Simulation summary

[optB88-vdW//rev-vdW-DF2] the reaction CH3C(C)CH3* → CH3C(C)CH2* + H* on Mo/N-terminated β-Mo2N(001) (remark: the same calculation in rev-vdW-DF2 missed its lab check): E_TS − E_IS, with the adsorbed reactant as initial state = 0.74 eV
[DFT-r2SCAN] Bi solute atom at the [1-10]-axis Σ11 symmetric tilt CSL boundary on the (113) plane of fcc Cu, solute at the Cu site with the most free volume, 1 atom per 0.85 nm² (remark: this method missed its lab check): solute segregation energy, referenced to a substitutional site in bulk Cu (negative values favour segregation) = -0.59 eV